formula  space group  system  method  result
ordered CdSe₀.₅Te₀.₅(010)  Pmn2₁, no. 31  slab thickness = 8.9 Å  HSE06@PBE  electron affinity 3.93 eV
CuPt₂(001)  I4/mmm, no. 139  slab thickness = 16.7 Å  PET-OMat-S (machine-learned potential)  surface energy 1.82 J/m²